Mo(110) (clean surface), reaction [C5H14NSi]* + InMe3 → Me* + [C5H14NSi]InMe2* (InMe3 = trimethylindium) at a full inhibitor layer of (dimethylamino)trimethylsilane (bound by SiMe3(NMe2) → SiC5H14N* + ½ H2; 2.0 per nm²), 1.54 nm² supercell, gas pressure 10 Pa | transition-state theory on rev-vdW-DF2//r²SCAN+rVV10 (remark: not checked against measurements; from a constrained structure, not a true saddle; with estimated vibrations) | decadic logarithm of the rate coefficient in s⁻¹ for reaction out of the adsorbed state at 250 °C 4.3
benzaldehyde adsorbed on Si(100)-(2×1), with one Cl on each dimer atom, coverage 0.85 per nm², intact | r²SCAN+rVV10 (remark: at best metastable, as a reacted form is lower in r2SCAN+rVV10) | surface distortion energy 0.00 eV | adsorbate deformation energy 0.00 eV | interaction energy of the strained adsorbate and surface in the distortion/interaction analysis -0.39 eV | nonlocal dispersion contribution to the adsorption energy -0.26 eV
tetragonal (P42/nmc) HfO2:Al with Al at a cation-site fraction of 6.25% and compensating V_O at an O-site fraction of 1.56%, film constrained in plane to the (111) net of the polar phase, biaxially strained by +3%, own lowest-energy orientation, alloy modeled by one Hf30Al2O63 SQS | r²SCAN+rVV10 (remark: the tetragonal cell is distorted, and is tetragonal only on average) | ρ 9.908 g/cm3 | effective polar optical phonon frequency 215 cm^-1
reaction Ir(MeCp)(chd)* → Ir(cyclo[C(CH2)CHCHCHCH])(chd)* + H* on Ir(111) precovered with 7.4 O per nm², 1.61 nm² cell, chd: 1,3-cyclohexadiene | rev-vdW-DF2 (remark: this method missed its lab check on clean surfaces' barriers; the barrier may be too high, as the path starts above the reactants' lowest state; any barrier to entering the layer is left out) | transition-state energy referenced to the vapour-phase reactant 0.04 eV
a-SiO2 with OH coverage of 4.1 nm⁻², surface O atom (bonded to H and Si, and to Hf of the adsorbate; donating an H bond to O; 0.9 Å below the adsorbate-free surface's top heavy atom) beside reacted Hf(NEtMe)4 (turned into C12H33HfN4 (with H from the slab, on O)), surface coverage 0.69 nm⁻² | r²SCAN ΔSCF on r²SCAN+rVV10 geometries (remark: its lab check passed, but had no case like this; one small patch, and a learned potential made the glass; the surface is metastable, as it has a lower form; other products may be lower) | O 1s binding energy (referenced to the vacuum level of the adsorbate-free surface, calibrated to one measured line) 537.97 eV | O 1s core-level shift with respect to the substrate line -0.23 eV | initial-state component of the O 1s binding energy shift with respect to the substrate line -0.19 eV | final-state contribution to the O 1s core-level shift relative to the substrate peak -0.04 eV
α-Al2O3 (space group R-3c), Ge on Al's site next to a vacancy of O, charge 0, spin 1/2, about C1 symmetry, nucleus: O with 3 Al at 1.84 to 1.97 Å and 1 Ge at 1.95 Å, 1.95 Å from the atom with the most spin | r²SCAN on HSE06 geometries (remark: in a test radical the isotropic part was over 25% off the all-electron value) | a_iso(¹⁷O) -55.6 MHz | ¹⁷O axial hyperfine parameter b with A∥ = a + 2b -7.62 MHz
fluorinated (111) face of bixbyite-structured In2O3 carrying 3.4 bridging fluorine atoms per square nanometer | r²SCAN ΔSCF on r²SCAN+rVV10 geometries (remark: its lab check passed, but had no case like this) | BE(O 1s) relative to E_vac for interior atoms ~4 Å beneath the surface (single-line experimental calibration) 535.39 eV
BN* → B* + N* on Si-terminated CoSi2(111) | optB88-vdW//rev-vdW-DF2 (remark: not checked against measurements; the surface itself rearranges) | reaction energy at infinite separation of the adsorbed species 1.65 eV
amorphous Si3N4, surface groups: 4.3 NH2/nm² + 4.3 NH/nm², Mo(CO)6 adsorbed on a full inhibitor layer of benzotriazole (bound by benzotriazole + NH2* → C6H4N3* + NH3; 3.4 per nm²), less one molecule per cell,, supercell area of 1.16 nm² | transition-state theory on optB88-vdW//r²SCAN+rVV10 (remark: not checked against measurements; one patch of a glass that a learned potential made; the slab has a lower form; with estimated vibrations) | activation energy for molecular desorption from the Arrhenius equation at 250 °C 0.78 eV | log10(k_des/s⁻¹) for molecular desorption at 150 °C 7.1 | log10(k_des/s⁻¹) for molecular desorption at 250 °C 8.9 | log10(k_des/s⁻¹) for molecular desorption at 350 °C 10.1
SiF3 on Si-terminated RhSi(011) (MnP prototype, axes b < a < c) | rev-vdW-DF2 (remark: this method missed its lab check) | formation energy E_f with respect to gaseous HF, SiH4 and H2 -4.81 eV
low-density a-InGaZnO4 (ρ = 4.75 g/cm³), In atom (neighbours O at 2.00, 2.04, 2.06 and 2.32 Å; nearest metal Zn at 2.96 Å; 2.68 Å from the defect) at an O vacancy (charge +2; the missing O was bonded to 2 In and 1 Zn; nearest metals In at 2.5 Å, Zn at 2.6 Å, In at 2.7 Å, Ga at 3.3 Å and Ga at 3.6 Å) | DFT-r2SCAN (remark: not checked against measurements; a learned potential made the glass; the structure isn't a minimum in HSE06; includes a lasting rearrangement of the glass; without the cell's charged background, about 0.2 eV higher per unit of positive charge; with the core hole its sign may differ) | initial-state In 1s core-level shift (CLS) from the mean In binding energy in the defect-free film 0.91 eV | initial-state ΔBE(In 1s) vs. the same atom without the defect 0.55 eV
glassy Ga2O3, O atom (bonded to 3 Ga; 3.10 Å from the defect) at interstitial H (charge -1; as H on metal; nearest metals Ga at 1.7 Å, Ga at 1.8 Å, Ga at 2.6 Å, Ga at 3.2 Å and Ga at 3.4 Å) | DFT-r2SCAN (remark: not checked against measurements; a learned potential made the glass; usually not the lowest form at this charge; without the cell's charged background, about 0.2 eV higher per unit of positive charge; with the core hole its sign may differ) | initial-state O 1s core-level shift (CLS) from the mean O binding energy in the defect-free film 0.53 eV | initial-state ΔBE(O 1s) vs. the same atom without the defect -0.04 eV